BLYP predicts that Sr2ZnIn3 (Cm) has a computed band gap Eg of 0.00 eV.